r2SCAN+rVV10 run on OH-terminated α-cristobalite SiO2(101) with 4.9 single Si-OH groups per nm², band of the bend of OH bonded to Si (mixed with the Si-O stretch of OH bonded to Si; motion of the slab's own bonds; one mode per cell) at the reacting site before the step O-H* + Ru(EtCp)(dmpd) → O-Ru(EtCp)* + Hdmpd (dmpd = 2,4-dimethylpentadienyl), supercell cross-section 1.6 nm² (remark: such values missed their lab check in r2SCAN+rVV10) finished: harmonic frequency ω = 983 cm-1
r2SCAN+rVV10 run on otherwise H-terminated Si(110), band of the rock of CH3 bonded to Ga (mixed with the rock of CH3 bonded to Si; the highest in wavenumber of 3 such; one mode per cell) at the reacting site after the step Ga(CH3)3(g) → Ga(CH3)2* + CH3* (at two bonded surface atoms (bare Si and bare Si)), supercell cross-section 1.3 nm² (remark: the product may have lower forms) finished: harmonic frequency ω = 773 cm-1, harmonic wavenumber with deuterium substituted for hydrogen = 601 cm-1
RPBE at r2SCAN's lattice run on wurtzite GaN, Mn incorporated on the Ga sublattice paired with a Be interstitial, charge +1, Cs symmetry, local vibrational mode: the 2nd highest of 7 finished: harmonic frequency ω = 788 cm-1
DFT (PBEsol) run on hydroxylated (-111) surface of monoclinic HfO2 with 2.3 terminal OH/nm² and 2.3 bridging OH/nm², band of the Hf-O stretch of OH bonded to two Hf (mixed with the Hf-F stretch of F bonded to Hf and W; the higher in wavenumber of 2 such; one mode per cell) at the reacting site after the step O-H* + WF6 → O-WF5* + HF, supercell cross-section 1.3 nm² (remark: such values missed their lab check in r2SCAN+rVV10; other bonds also changed, which the equation doesn't show; the product may have lower forms; less sure, as it couples to atoms that were held) finished: harmonic frequency ω = 510 cm-1
rev-vdW-DF2 run on Si3N4 (amorphous, surface NH2: 4.3 nm⁻², surface NH: 4.3 nm⁻²), band of the bend of NH bonded to two Si (mixed with the antisymmetric Si-N stretch of NH bonded to two Si; the 2nd highest in wavenumber of 3 such; 3 modes per cell), supercell cross-section 1.2 nm² (remark: such values missed their lab check in r2SCAN+rVV10; one small patch, and a learned potential made the glass) finished: intensity-weighted mean harmonic frequency = 1078 cm-1
rev-vdW-DF2 run on pristine Ru(0001), band of the antisymmetric deformation of CH3 bonded to Al (2 modes per cell) at the reacting site before the step AlMe2* → AlMe* + Me* (earlier: AlMe3 monomer dissociates at its bond to Me), supercell cross-section 1.0 nm² (remark: such values missed their lab check in r2SCAN+rVV10; one Me had left the Al atom beforehand, which the equation doesn't show; other bonds also changed, which the equation doesn't show) finished: intensity-weighted mean harmonic frequency = 1388 cm-1
DFT (PBEsol) run on pristine Mo(110), band of the C-H stretch of CH3 bonded to two Mo and Pt (the 3rd highest in wavenumber of 3 such; one mode per cell) at the reacting site after the step Pt(MeCp)Me3 → Pt(MeCp)Me2* + Me*, supercell cross-section 1.1 nm² (remark: such values missed their lab check in r2SCAN+rVV10; other bonds also changed, which the equation doesn't show; the product may have lower forms) finished: harmonic frequency ω = 1925 cm-1
RPBE at r2SCAN's lattice run on 3C-SiC in F-43m, P on Si's site next to a vacancy of Si, 3C polytype, charge -1, Cs symmetry, local vibrational mode: the 2nd highest of 3, mostly of atoms other than the defect's P, in a phonon gap (remark: its lab check passed, but had no case like this) finished: harmonic frequency ω = 719 cm-1
rev-vdW-DF2 run on a-InGaZnO4 with 6.9 surface OH sites per nm², band of the rock of CH3 bonded to C (mixed with the C-C stretch of CH3 bonded to C; the 3rd highest in wavenumber of 3 such; 2 modes per cell) at the reacting site after the step O-AlMe(OiPr)* + H2O → O-Al(OH)(OiPr)* + CH4 (earlier: AlMe2(OiPr) monomer binds at O-H and loses Me as CH4), supercell cross-section 1.2 nm² (remark: such values missed their lab check in r2SCAN+rVV10; one small patch, and a learned potential made the glass; the product may have lower forms) finished: intensity-weighted mean harmonic frequency = 910 cm-1
r2SCAN+rVV10 run on hydroxylated monoclinic ZrO2(001), with 7.5 bridging OH per nm², band of the Mo-O stretch of O bonded to Mo (one mode per cell) at the reacting site after the step O-H* + MoO2Cl2 → O-MoO2Cl* + HCl, 1.1 nm² cell (remark: such values missed their lab check in r2SCAN+rVV10; the product may have lower forms) finished: harmonic frequency ω = 996 cm-1, harmonic wavenumber with deuterium substituted for hydrogen = 996 cm-1
rev-vdW-DF2 run on hydroxylated α-Al2O3(0001) surface with 15.3 bridging OH groups per nm², band of the O-H stretch of hydrogen-bonded OH bonded to two Al (mixed with the O-H stretch of weakly hydrogen-bonded OH bonded to two Al; one mode per cell) at the reacting site after the step O-H* + SiH2Cl2 → O-SiH2Cl* + HCl, supercell cross-section 1.4 nm² (remark: such values missed their lab check in r2SCAN+rVV10; the product may have lower forms) finished: harmonic frequency ω = 3649 cm-1
rev-vdW-DF2 run on bare Ir(111), band of the Ir-C stretch of CH3 bonded to Ir (one mode per cell) at the reacting site after the step SiMe3* → SiMe2* + Me* (earlier: SiMe3(NMe2) dissociates at its bond to NMe2), 1.0 nm² cell (remark: such values missed their lab check in r2SCAN+rVV10; the product may have lower forms) finished: harmonic frequency ω = 494 cm-1
rev-vdW-DF2 run on bare GaAs(110) surface, band of the umbrella of CH3 bonded to N (mixed with the antisymmetric deformation of CH3 bonded to Si; 2 modes per cell) at the reacting site after the step SiMe3(NMe2) → SiMe3* + NMe2*, supercell cross-section 1.4 nm² (remark: the product may have lower forms) finished: intensity-weighted mean harmonic frequency = 1391 cm-1
HSE06 at r2SCAN's lattice run on beta-Ga2O3, Al incorporated on the Ga sublattice paired with interstitial O, charge 0, at a 6-fold site of Ga and a 3-fold site of O, C1 symmetry, local vibrational mode: the only one, mainly a stretch of O-O (remark: its lab check passed, but had no case like this) finished: vibrational wavenumber in the harmonic approximation using a cell with 80 sites and a single k point = 1092 cm-1
r2SCAN+rVV10 run on otherwise H-terminated Ge(110), band of the bend of GeH bonded to three Ge (2 modes per cell) beside the reacting site before the step AsH3(g) → AsH2* + H* (at two bonded surface atoms (bare Ge and bare Ge)), supercell cross-section 1.4 nm² finished: intensity-weighted mean harmonic frequency = 579 cm-1, harmonic wavenumber with deuterium substituted for hydrogen = 413 cm-1
r2SCAN+rVV10 run on pristine Al(111), band of the symmetric Mo-O stretch of O bonded to Al and Mo (one mode per cell) at the reacting site after the step MoO2Cl2 → MoO2Cl* + Cl*, supercell cross-section 1.1 nm² (remark: such values missed their lab check in r2SCAN+rVV10; the product may have lower forms) finished: harmonic frequency ω = 679 cm-1
RPBE at r2SCAN's lattice run on cubic O3Y2, H interstitial paired with interstitial O, charge -1, C1 symmetry, local vibrational mode: the highest of 5, mainly a stretch of O-H (remark: rough, as the stretch pulls hard on its neighbours) finished: harmonic frequency ω = 2600 cm-1